At the r2SCAN+rVV10 level, Ba2Pd4Bi3Sb [No. 115] shows a Bader volume averaged over Ba sites of 26.8 Å^3, a Bader volume averaged over Pd sites of 22.9 Å^3, a Bader volume averaged over Bi sites of 27.9 Å^3 and a Bader volume averaged over Sb sites of 27.1 Å^3.
According to GW (G0W0@r2SCAN), YCuOSe [No. 129] has a Z_VBM of 0.74 and a quasiparticle weight at the conduction band minimum of 0.81.